HSE06 run on tetragonal germanium(IV) oxide, under biaxial strain of -1% in the (100) plane finished: calculated minimum direct energy gap = 3.860 eV [experimental value: unstrained GeO2 (rutile, P42/mnm): optical gap 5.35 eV (direct-allowed transition)]
PET-MAD-S 1.6 (machine-learned potential) run on ZrTaSi2 [R-3m] finished: compression modulus = 139 GPa
PBE run on Hf2S3Te [Ima2] finished: volume per atom = 25.3 Å^3/atom
LDA run on Zr2Ti3N5 [C2/m], -1.5% biaxial strain in the (001) plane finished: calculated bandgap energy = 0.00 eV
MACE-MPA-0 (machine-learned potential) run on SnSi2 [I-4m2] finished: elastic constant C44 = 35.15 GPa, VRH Poisson's ratio = 0.317, calculated Vickers hardness (empirical relation) = 4.470 GPa, aggregate compressional wave velocity VP = 5.348 km/s, polycrystalline shear wave velocity = 2.767 km/s, θD^el = 315.2 K
MACE-MPA-0 (machine-learned potential) run on BiSbSe3 [R3m] (remark: doubtful: it relaxed to a cell whose proportions differ from the given one's by over 8%) finished: minimum optical phonon frequency ω_min at the Γ point (imaginary modes negative) = -90.94 cm^-1
PBE run on δ-Pd2Al3 finished: average DOS within approximately ±0.2 eV of the Fermi level = 0.239 states/eV per atom, ħω_p (directional average) = 5.798 eV, Drude ħω_p (ab-plane component) = 6.153 eV, Drude ħω_p (c-axis component) = 5.014 eV, directionally averaged resistivity–mean free path product = 14.16 10⁻¹⁶ Ω m², basal-plane resistivity scaling figure of merit (ρ0λ) = 12.71 10⁻¹⁶ Ω m²
PBE run on SnZn3Hf4O12 [Im-3] (remark: doubtful: it includes the strain energy of another functional's geometry) finished: formation energy = -2.54 eV per atom
SevenNet-0 (machine-learned potential) run on In2TeS [R-3m], at 1.5 gigapascals finished: volume per atom = 26.5 Å^3/atom
GFN1-xTB (tight binding) run on Ti3MoSe8 [P-6m2] (remark: doubtful: it relaxed to a cell whose proportions differ from the given one's by over 8%; without LO-TO splitting) finished: highest phonon wavenumber at q = 0 (without LO–TO splitting) = 276 cm^-1
PET-OMat-S (machine-learned potential) run on In2Ga2Sb3P [R3m], +2% biaxial strain in the (0001) plane finished: volume per atom = 31.9 Å^3/atom
PBE run on TaSi3C2Ge2 [Cmm2] finished: formation energy = 0.32 eV per atom
PET-OMat-S (machine-learned potential) run on LaCu2In [Fm-3m], -1.5% uniaxial strain along [111] finished: minimum optical phonon frequency ω_min at the Γ point (imaginary modes negative) = 73.77 cm^-1
PET-OMat-S+D3(BJ) (machine-learned potential) run on MgZn5O6 [P3m1], +3% [1-100] uniaxial strain finished: volume per atom = 12.2 Å^3/atom
PET-MAD-S 1.6 (machine-learned potential) run on AgPS2 [R-3] finished: formation energy = -0.20 eV per atom
PW91 run on NiAs-type molybdenum mononitride [P63/mmc], +2.25% [1-100]/[11-20] shear strain finished: average DOS within approximately ±0.2 eV of the Fermi level = 0.496 states/eV per atom, mean carrier speed at the Fermi energy = 6.720 10⁵ m/s, elastic strain energy = 3.155 meV per atom, shear stress = 4.387 GPa
PBE run on Ga2AlPSb2 [P3m1] finished: average DOS within approximately ±0.2 eV of the Fermi level = 0.051 states/eV per atom
PBEsol run on PbSi2C3 [P3m1] finished: unit-cell parameter a = 3.284 angstrom, c = 8.167 angstrom, density ρ = 6.516 g/cm3, ⟨dNN⟩ = 1.928 angstrom, shortest C nearest-neighbour distance = 1.834 angstrom, longest C bond length in the first coordination shell = 1.989 angstrom
PBE+D3 run on Mg4CBr4 [I4/mmm], at 3 gigapascals finished: volume per atom = 19.0 Å^3/atom
PBEsol run on Sr2FeVO6 [P4/mmm] finished: unit-cell parameter a = 3.812 angstrom, c = 7.600 angstrom, density ρ = 5.685 g/cm3, ⟨dNN⟩ = 2.036 angstrom, shortest O nearest-neighbour distance = 1.850 angstrom, longest O bond length in the first coordination shell = 1.950 angstrom
MACE-MPA-0 (machine-learned potential) run on ScAlO3 [R-3c] finished: formation energy = -3.32 eV per atom
PBE run on Hf2Zr3S10 [C2/m] finished: formation energy = -1.27 eV per atom
PBEsol run on TiNi15Al4 [P4/mmm], under biaxial strain of +0.75% in the (110) plane finished: volume per atom = 11.1 Å^3/atom
HSE06@PBE run on WMoSe4, sheet finished: ionization energy = 5.33 eV
PBEsol run on CoAl3 [Pm-3m], -1.5% uniaxial strain along [111] (remark: doubtful) finished: avg. transverse strain εT = 0.399 %
vdW-DF2 run on HfS2 [Pa-3] finished: volume per atom = 22.0 Å^3/atom
rVV10+U run on BaSrZrTiO6 [Pmmm] finished: me* = 0.69 mₑ
r2SCAN run on ZrPdTe2S2 [P2/m] finished: mean bond length between the Zr site and its 6 nearest neighbours = 2.804 angstrom
PBEsol run on SiSeH2 [P4/mmm] finished: volume per atom = 13.5 Å^3/atom
PBE run on RbLiTa2O6 [Pmm2], +2% uniaxial strain along [100], other dimensions held finished: me* = 0.49 mₑ
PBEsol run on ScAl3O6 [R3] finished: volume per atom = 9.2 Å^3/atom
HSE06 run on YScAlN3 [P3m1] finished: calculated bandgap energy = 1.32 eV